## NbMo2ReS8 (niobium molybdenum rhenium sulfide) in Imm2, orthorhombic, neutral point defect S_i, 24-atom simulation cell
r²SCAN results
remark: doubtful: the cells may differ in a second way, such as a distortion that only some of them made, so their differences needn't come from the stated change
calculated widest gap in the density of states around EF: 0.341 eV
calculated occupied-unoccupied gap: 0.341 eV